Within transition-state theory on r²SCAN+rVV10, a single Ag atom adsorbed on clean GaN(10-10) (remark: this method missed its lab check on barriers) is found to have a jump rate per path along the easiest diffusion direction at 25 °C of 3.4e+06 s⁻¹, a jump rate per path along the easiest diffusion direction at 100 °C of 5e+07 s⁻¹, a jump rate per path along the easiest diffusion direction at 250 °C of 1.1e+09 s⁻¹ and a jump rate per path along the easiest diffusion direction at 400 °C of 6e+09 s⁻¹.